formula & symmetry & case & functional & average volume per atom [Å3/atom] \\
\hline
NiAuSn & I4/mmm & -1.5% uniaxial strain along [100] & SevenNet-0 (machine-learned potential) & 17.8 \\